With r2SCAN with spin-orbit coupling, we obtain for Sr2CdAs2 (space group Pmmn) a spin splitting at the valence edge in r2SCAN of 0.000 meV, a Rashba coefficient of the valence edge in r2SCAN of 0.00 eV Å, a spin splitting at the conduction edge in r2SCAN of 0.000 meV, a Rashba coefficient of the conduction edge in r2SCAN of 0.00 eV Å and a valley splitting of the valence edge in r2SCAN of 0.000 meV.
Calculations on I2Pt3Se2 (space group R3m, no. 160) with r2SCAN with spin-orbit coupling yield a spin splitting at the valence edge in r2SCAN of 0.000 meV, a Rashba coefficient of the valence edge in r2SCAN of 0.00 eV Å, a spin splitting at the conduction edge in r2SCAN of 62 meV and a valley splitting of the valence edge in r2SCAN of 0.000 meV.
Calculations on BrInSeSn (space group Pmn2_1, no. 31) with r2SCAN with spin-orbit coupling yield a spin splitting at the valence edge in r2SCAN of 5 meV, a spin splitting at the conduction edge in r2SCAN of 7 meV and a valley splitting of the valence edge in r2SCAN of 0.000 meV.
With r2SCAN with spin-orbit coupling, we obtain for LaLi2S4Sb (space group C2, no. 5) a spin splitting at the valence edge in r2SCAN of 25 meV, a Rashba coefficient of the valence edge in r2SCAN of 0.61 eV Å, a share of the valence edge's spins on one axis in r2SCAN of 86 %, an overall share of the valence edge's spins on one axis in r2SCAN of 86 % and a spin splitting at the conduction edge in r2SCAN of 93 meV.
Calculations on GaInO6Te (space group P312, no. 149) with r2SCAN with spin-orbit coupling yield a spin splitting at the valence edge in r2SCAN of 2 meV, a spin splitting at the conduction edge in r2SCAN of 0.000 meV, a Rashba coefficient of the conduction edge in r2SCAN of 0.00 eV Å and a valley splitting of the valence edge in r2SCAN of 2 meV.
Calculations on AuCs (space group Pm-3m, no. 221) with r2SCAN with spin-orbit coupling yield a spin splitting at the valence edge in r2SCAN of 0.000 meV, a Rashba coefficient of the valence edge in r2SCAN of 0.00 eV Å, a spin splitting at the conduction edge in r2SCAN of 0.000 meV, a Rashba coefficient of the conduction edge in r2SCAN of 0.00 eV Å and a valley splitting of the valence edge in r2SCAN of 0.000 meV.
Calculations on BaSrIn4P4 (space group P-3m1) with r2SCAN with spin-orbit coupling yield a spin splitting at the valence edge in r2SCAN of 0.000 meV, a Rashba coefficient of the valence edge in r2SCAN of 0.00 eV Å, a spin splitting at the conduction edge in r2SCAN of 0.000 meV, a Rashba coefficient of the conduction edge in r2SCAN of 0.00 eV Å and a valley splitting of the valence edge in r2SCAN of 0.000 meV.
With r2SCAN with spin-orbit coupling, we obtain for Na2Pb2O3 (space group I213) a spin splitting at the valence edge in r2SCAN of 20 meV, a Rashba coefficient of the valence edge in r2SCAN of 0.61 eV Å, a share of the valence edge's spins on one axis in r2SCAN of 33 %, an overall share of the valence edge's spins on one axis in r2SCAN of 33 % and a spin splitting at the conduction edge in r2SCAN of 145 meV.
With r2SCAN with spin-orbit coupling, we obtain for BiCl3 (space group R32, no. 155) a spin splitting at the valence edge in r2SCAN of 2 meV, a Rashba coefficient of the valence edge in r2SCAN of 0.09 eV Å, a share of the valence edge's spins on one axis in r2SCAN of 46 %, a spin splitting at the conduction edge in r2SCAN of 2 meV and a Rashba coefficient of the conduction edge in r2SCAN of 0.15 eV Å.
With r2SCAN with spin-orbit coupling, we obtain for Bi2H3K5Sn2 (space group P3m1, no. 156) a spin splitting at the valence edge in r2SCAN of 0.000 meV, a Rashba coefficient of the valence edge in r2SCAN of 0.03 eV Å, a spin splitting at the conduction edge in r2SCAN of 11 meV, a Rashba coefficient of the conduction edge in r2SCAN of 1.41 eV Å and a share of the conduction edge's spins on one axis in r2SCAN of 50 %.
Calculations on Hg3Ga2Te5Cl2 (space group Amm2) with r2SCAN with spin-orbit coupling yield a spin splitting at the valence edge in r2SCAN of 61 meV, a Rashba coefficient of the valence edge in r2SCAN of 1.53 eV Å, a share of the valence edge's spins on one axis in r2SCAN of 97 %, an overall share of the valence edge's spins on one axis in r2SCAN of 96 % and a spin splitting at the conduction edge in r2SCAN of 47 meV.
With r2SCAN with spin-orbit coupling, we obtain for PbCl2 (space group Fm-3m) a spin splitting at the valence edge in r2SCAN of 0.000 meV, a Rashba coefficient of the valence edge in r2SCAN of 0.00 eV Å, a spin splitting at the conduction edge in r2SCAN of 0.000 meV, a Rashba coefficient of the conduction edge in r2SCAN of 0.00 eV Å and a valley splitting of the valence edge in r2SCAN of 0.000 meV.
With r2SCAN with spin-orbit coupling, we obtain for H6NaOsY (space group F-43m, no. 216) a spin splitting at the valence edge in r2SCAN of 484 meV, a spin splitting at the conduction edge in r2SCAN of 13 meV, a Rashba coefficient of the conduction edge in r2SCAN of 0.25 eV Å, a share of the conduction edge's spins on one axis in r2SCAN of 50 % and an overall share of the conduction edge's spins on one axis in r2SCAN of 33 %.
Calculations on malayaite (CaO5SiSn) with r2SCAN with spin-orbit coupling yield a spin splitting at the valence edge in r2SCAN of 0.000 meV, a Rashba coefficient of the valence edge in r2SCAN of 0.00 eV Å, a spin splitting at the conduction edge in r2SCAN of 0.000 meV, a Rashba coefficient of the conduction edge in r2SCAN of 0.00 eV Å and a valley splitting of the valence edge in r2SCAN of 0.000 meV.
With r2SCAN with spin-orbit coupling, we obtain for scheelite-type AsLuO4 a spin splitting at the valence edge in r2SCAN of 0.000 meV, a Rashba coefficient of the valence edge in r2SCAN of 0.00 eV Å, a spin splitting at the conduction edge in r2SCAN of 0.000 meV, a Rashba coefficient of the conduction edge in r2SCAN of 0.00 eV Å and a valley splitting of the valence edge in r2SCAN of 0.000 meV.
Calculations on I2Sn (space group Pnma, no. 62) with r2SCAN with spin-orbit coupling yield a spin splitting at the valence edge in r2SCAN of 0.000 meV, a Rashba coefficient of the valence edge in r2SCAN of 0.00 eV Å, a spin splitting at the conduction edge in r2SCAN of 0.000 meV, a Rashba coefficient of the conduction edge in r2SCAN of 0.00 eV Å and a valley splitting of the valence edge in r2SCAN of 0.000 meV.
Calculations on ordered W0.5Mo0.5Se2 (space group P-6m2, no. 187) with r2SCAN with spin-orbit coupling yield a spin splitting at the valence edge in r2SCAN of 471 meV, a spin splitting at the conduction edge in r2SCAN of 21 meV and a valley splitting of the valence edge in r2SCAN of 471 meV.
Calculations on Ag4BrSbSe4 (space group I-4, no. 82) with r2SCAN with spin-orbit coupling yield a spin splitting at the valence edge in r2SCAN of 5 meV, a Rashba coefficient of the valence edge in r2SCAN of 0.14 eV Å, a share of the valence edge's spins on one axis in r2SCAN of 90 %, an overall share of the valence edge's spins on one axis in r2SCAN of 81 % and a spin splitting at the conduction edge in r2SCAN of 0.000 meV.
Calculations on Cs2O11Pb2Si4 (space group C2, no. 5) with r2SCAN with spin-orbit coupling yield a spin splitting at the valence edge in r2SCAN of 6 meV, a Rashba coefficient of the valence edge in r2SCAN of 0.07 eV Å, a share of the valence edge's spins on one axis in r2SCAN of 69 %, an overall share of the valence edge's spins on one axis in r2SCAN of 69 % and a spin splitting at the conduction edge in r2SCAN of 0.000 meV.
With r2SCAN with spin-orbit coupling, we obtain for NbOF3 (space group Fmmm) a spin splitting at the valence edge in r2SCAN of 0.000 meV, a Rashba coefficient of the valence edge in r2SCAN of 0.00 eV Å, a spin splitting at the conduction edge in r2SCAN of 0.000 meV, a Rashba coefficient of the conduction edge in r2SCAN of 0.00 eV Å and a valley splitting of the valence edge in r2SCAN of 0.000 meV.
With r2SCAN with spin-orbit coupling, we obtain for Sn5SiO4(PO4)2 (space group Iba2) a spin splitting at the valence edge in r2SCAN of 1 meV, a Rashba coefficient of the valence edge in r2SCAN of 0.02 eV Å, a spin splitting at the conduction edge in r2SCAN of 0.000 meV, a Rashba coefficient of the conduction edge in r2SCAN of 0.02 eV Å and a valley splitting of the valence edge in r2SCAN of 0.000 meV.
Calculations on Ag3KSe2 (space group C2/m, no. 12) with r2SCAN with spin-orbit coupling yield a spin splitting at the valence edge in r2SCAN of 0.000 meV, a Rashba coefficient of the valence edge in r2SCAN of 0.00 eV Å, a spin splitting at the conduction edge in r2SCAN of 0.000 meV, a Rashba coefficient of the conduction edge in r2SCAN of 0.00 eV Å and a valley splitting of the valence edge in r2SCAN of 0.000 meV.
With r2SCAN with spin-orbit coupling, we obtain for AlO6Pb2Ta (space group Fm-3m, no. 225) a spin splitting at the valence edge in r2SCAN of 0.000 meV, a Rashba coefficient of the valence edge in r2SCAN of 0.00 eV Å, a spin splitting at the conduction edge in r2SCAN of 0.000 meV, a Rashba coefficient of the conduction edge in r2SCAN of 0.00 eV Å and a valley splitting of the valence edge in r2SCAN of 0.000 meV.
Calculations on BiSe3Tl3 (space group R3m, no. 160) with r2SCAN with spin-orbit coupling yield a spin splitting at the valence edge in r2SCAN of 78 meV, a Rashba coefficient of the valence edge in r2SCAN of 0.55 eV Å, a spin splitting at the conduction edge in r2SCAN of 32 meV, a Rashba coefficient of the conduction edge in r2SCAN of 0.64 eV Å and a share of the conduction edge's spins on one axis in r2SCAN of 50 %.
Calculations on Br2I2In3Tl (space group Pmm2, no. 25) with r2SCAN with spin-orbit coupling yield a spin splitting at the valence edge in r2SCAN of 36 meV, a Rashba coefficient of the valence edge in r2SCAN of 0.42 eV Å, a share of the valence edge's spins on one axis in r2SCAN of 95 %, an overall share of the valence edge's spins on one axis in r2SCAN of 94 % and a spin splitting at the conduction edge in r2SCAN of 153 meV.
With r2SCAN with spin-orbit coupling, we obtain for Cl4I2Rb2Te (space group P-1, no. 2) a spin splitting at the valence edge in r2SCAN of 0.000 meV, a Rashba coefficient of the valence edge in r2SCAN of 0.00 eV Å, a spin splitting at the conduction edge in r2SCAN of 0.000 meV, a Rashba coefficient of the conduction edge in r2SCAN of 0.00 eV Å and a valley splitting of the valence edge in r2SCAN of 0.000 meV.
Calculations on Bi3LaS6 (space group Pmn2_1, no. 31) with r2SCAN with spin-orbit coupling yield a spin splitting at the valence edge in r2SCAN of 2 meV, a spin splitting at the conduction edge in r2SCAN of 16 meV and a valley splitting of the valence edge in r2SCAN of 0.000 meV.
With r2SCAN with spin-orbit coupling, we obtain for cubic double perovskite Ba2O6ScTa a spin splitting at the valence edge in r2SCAN of 0.000 meV, a Rashba coefficient of the valence edge in r2SCAN of 0.00 eV Å, a split-off energy of the conduction edge in r2SCAN of 0.209 eV, a spin splitting at the conduction edge in r2SCAN of 0.000 meV and a Rashba coefficient of the conduction edge in r2SCAN of 0.00 eV Å.
With r2SCAN with spin-orbit coupling, we obtain for AsBr2In3Te2 (space group P3m1, no. 156) a spin splitting at the valence edge in r2SCAN of 0.000 meV, a Rashba coefficient of the valence edge in r2SCAN of 0.01 eV Å, a spin splitting at the conduction edge in r2SCAN of 3 meV, a Rashba coefficient of the conduction edge in r2SCAN of 0.37 eV Å and a share of the conduction edge's spins on one axis in r2SCAN of 50 %.
Calculations on CdRbScTe3 (space group Cmcm, no. 63) with r2SCAN with spin-orbit coupling yield a spin splitting at the valence edge in r2SCAN of 0.000 meV, a Rashba coefficient of the valence edge in r2SCAN of 0.00 eV Å, a spin splitting at the conduction edge in r2SCAN of 0.000 meV, a Rashba coefficient of the conduction edge in r2SCAN of 0.00 eV Å and a valley splitting of the valence edge in r2SCAN of 0.000 meV.
With r2SCAN with spin-orbit coupling, we obtain for RbPbBr3 (space group P4/mbm) a spin splitting at the valence edge in r2SCAN of 0.000 meV, a Rashba coefficient of the valence edge in r2SCAN of 0.00 eV Å, a spin splitting at the conduction edge in r2SCAN of 0.000 meV, a Rashba coefficient of the conduction edge in r2SCAN of 0.00 eV Å and a valley splitting of the valence edge in r2SCAN of 0.000 meV.
Calculations on Br3Rb (space group P2_1, no. 4) with r2SCAN with spin-orbit coupling yield a spin splitting at the valence edge in r2SCAN of 16 meV, a Rashba coefficient of the valence edge in r2SCAN of 0.15 eV Å, a share of the valence edge's spins on one axis in r2SCAN of 90 %, an overall share of the valence edge's spins on one axis in r2SCAN of 81 % and a spin splitting at the conduction edge in r2SCAN of 28 meV.